Computed values

V2Ni3Pd [Pmm2] was studied in r2SCAN, where its states at the Fermi level equals 0.82 per eV per atom.

Within r2SCAN, MnAu3 [Pmmn] is found to have a net magnetic moment of 1.1 μB per atom.

Within r2SCAN, La5ScAg4 [P4/mmm] is found to have an interband ε2 (3 eV) of 8.0 and an interband ε2 (5 eV) of 4.7.

Within r2SCAN, TiPdSn [P63/mmc] is found to have a sizes of spin moments (with spin-orbit coupling, Ti) of 0.97 μB.

Pt6Ge2Si [P-62m] was studied in r2SCAN, where its electrons per atom (filled shells, Pt 5d) equals 9.0, its band centre from the Fermi level (filled shells, Pt 5d) equals -3.64 eV, its electrons per atom (filled shells, Ge 4s) equals 1.4, its band centre from the Fermi level (filled shells, Ge 4s) equals -9.94 eV, its electrons per atom (filled shells, Ge 4p) equals 2.8 and its band centre from the Fermi level (filled shells, Ge 4p) equals -4.90 eV.

Within HSE06, C14H7NaO8 [P-1] is found to have a calculated band gap of 2.7 eV.

Within r2SCAN, LaRh4O8 [C2/m] is found to have an electrons per atom (filled shells, O 2p) of 4.8 and a band centre from the Fermi level (filled shells, O 2p) of -4.54 eV.

AcAl(PO4)2 [C2/m] was studied in HSE06, where its calculated band gap equals 6.9 eV.

Within r2SCAN+rVV10, CaC2O4N4H6 [P21/c] is found to have an electron mass (along [101]) of 0.96 m_e, an electron mass (at 9° from [10−1]) of 1.1 m_e and an electron mass (along b) of 1.9 m_e.

Within r2SCAN+rVV10, Sr2AgBiS4 [P2/m] is found to have a gap slope with pressure of 0.0 meV/GPa, a calculated gap slope with log volume of 0.00 eV, a calculated least direct gap slope with log volume of 0.00 eV and a hydrostatic bulk modulus of 61.9 GPa.

Within r2SCAN, YScMg2Pd4 [R-3m] is found to have a colour CIELAB (L*) of 75, a colour CIELAB (a*) of -4, a colour CIELAB (b*) of 14 and a colour CIELAB (C*) of 14.

Cu2ZnSnSeS3 [P1] was studied in HSE06, where its calculated band gap equals 1.2 eV.

Ag8Zn4Ga [C2/m] was studied in r2SCAN, where its plasma frequency equals 7.43 eV, its rms Fermi velocity equals 11.6 ×10⁵ m/s, its resistivity times mean free path equals 10.7 ×10⁻¹⁶ Ω m², its lowest plasma frequency equals 7.10 eV, its highest plasma frequency equals 7.63 eV and its resistivity times mean free path along best axis equals 10.4 ×10⁻¹⁶ Ω m².

Ni5(TeO3)4Br2 [C2/c] was studied in r2SCAN+U+rVV10, where its mean Bader charge (Ni) equals 1.35 e, its mean Bader charge (Te) equals 2.33 e, its mean Bader charge (Br) equals -0.65 e and its mean Bader charge (O) equals -1.23 e.

Within r2SCAN+U, Rb2NpBr6 [P4/mnc] is found to have a largest spin moment within a sphere of 2.98 μB, a mean spin splitting in the top 1 eV of filled states of 0.008 eV and a mean spin splitting in the bottom 1 eV of empty states of 0.00 eV.

Within r2SCAN shifted to the HSE06 gap, Ca2SnRuO6 [P21/c] is found to have a refractive index at long wavelengths of 2.25, an electronic permittivity of 5.08, a refractive index at 589 nm of 2.95, a birefringence at long wavelengths of 0.095, a birefringence at 589 nm of 1.120 and an onset of direct absorption at 1 per μm of 2.04 eV.